Simulation summary

At the r2SCAN+DMFT at 600 K with a fixed double counting level, Fe2 H12 Mn5 (space group R3, No. 146) (double counting: fixed, bands: r2scan, kelvin: 600) shows a sensitivity of the electrical resistivity to a factor-of-ten decrease in the assumed scattering rate of 1 %, a DMFT-calculated S²/ρ in the PM phase at 600 K of 9.4 μW/(cm K²) and a paramagnetic DMFT electronic thermal conductivity at 600 K of 1.9 W/(m K). According to r2SCAN's bands fitted to HSE06's (with spin-orbit coupling), Ba4 Ge1 Sn18 Zn4 (space group I4̄3m, No. 217) (temperature: 600, bands: hse06, carriers: holes, doping: 19) has an E_g used (HSE06+SOC) of 0.42 eV. According to r2SCAN, B1 Bi1 Ta2 (space group Cmcm, No. 63) has an E_form of -0.3 eV atom⁻¹. At the r2SCAN level, Al1 N8 Si2 Ti4 (space group R3m, No. 160) shows a difference in reflectivity between polarization directions at a wavelength of 555 nm of 1 points. According to PBEsol, Sc3 Y1 (space group Cmcm, No. 63) has a density ρ of 3.66 g/cm³, a decomposition energy (negative if stable) of 23 meV per atom and a density of states at the Fermi energy of 1.82 per eV per atom. According to r2SCAN, Bi2 Cs3 O12 V3 (110) (space group Cc, No. 9) has a surface energy γ of 0.3 J m⁻². According to r2SCAN+U, O6 U1 W1 (space group R3̄, No. 148) has a density ρ of 7.22 g/cm³ and a decomposition energy (negative if stable) of 56 meV per atom. According to r2SCAN+rVV10, Cu1 Lu1 (space group Pnma, No. 62) has a mean atomic volume of 19 Å3/atom.